We ran HSE06-D3(BJ)//r²SCAN+rVV10 with a CCSD(T) cluster correction on the reaction O-Sn(OMe)3* + NH3 → O-Sn(NH2)(OMe)2* + MeOH (co-reactant's ligand exchange; following O-H* + Sn(OMe)4 → O-Sn(OMe)3* + MeOH; the grafted Sn is bonded to one O and one OH of the surface) on α-cristobalite SiO₂(101) with a single-silanol density of 4.9 nm⁻² (1.63 nm² supercell) (remark: not checked against measurements) and found that its pre-reaction adsorption energy (negative = energetically favorable) is -1.08 eV, its final-state energy with the by-product desorbed, referenced to the isolated reactants is 0.42 eV, its relative energy of the adsorbed product state before desorption (separated reactants = 0) is -0.45 eV and its gaseous product desorption energy is 0.87 eV. When the reaction Ge2H6(g) → GeH3* + GeH3* (dissociative adsorption) at two top atoms that face each other across a trough (bare Si and bare Si) on H-covered Si(110) surface, apart from the reacting sites (1.25 nm² surface cell) is calculated with rev-vdW-DF2//r²SCAN+rVV10 (remark: not checked against measurements), the ΔE_ads before reaction (negative if bound) is -0.50 eV and the energy change on going from the separated reactants to the product is -2.33 eV.